Calculated properties

1. La$_3$ZrAs$_4$ (space group Cmmm, No. 65): r2SCAN+rVV10 formation energy per atom -1.7 eV per atom
2. FrAl(SO$_4$)$_2$ (space group P$\bar{3}$, No. 147): r2SCAN meta-GGA formation energy per atom -2.0 eV per atom
3. SrPtTeO$_6$ (space group P312, No. 149): r2SCAN shifted to the HSE06 gap n$_{⊥c}$ (λ = 589 nm) 2.11, refractive index for 589 nm light polarised parallel to the c-axis 1.93
4. LiPuBi (space group P6$_3$/mmc, No. 194): r2SCAN meta-GGA calculated E$_g$ 0.0 eV
5. NiRu3P4 (space group Pm): r2SCAN meta-GGA lightness (L*) 74, CIE 1976 a* coordinate 1, b* value 1, C* 2
6. Li$_2$Mn$_3$SbO$_8$ (space group C2/m, No. 12): r2SCAN+U magnitude of the Mn spin magnetic moment with spin-orbit coupling 3.36 Bohr magnetons, net spin moment with SOC 4.00 μB per formula unit
7. SrNi(PO$_4$)$_2$ (space group C2/m, No. 12): HSE06 hybrid DFT calculated minimum direct band gap 2.38 eV, calculated E$_g$ (with SOC) 2.10 eV
8. Ca$_2$Ag$_3$ZnAl$_4$ (space group P$\bar{4}$m2, No. 115): r2SCAN meta-GGA ε$_2$^inter(0.5 eV) 54, ε$_2$^inter(0.75 eV) 34, ε$_2$^inter(1 eV) 19, ε$_2$^inter(1.25 eV) 15, ε$_2$^inter(1.5 eV) 14, ε$_2$^inter(2 eV) 12